PBEsol run on LuNbO4 (space group F-43m) finished: bulk modulus K = 71 GPa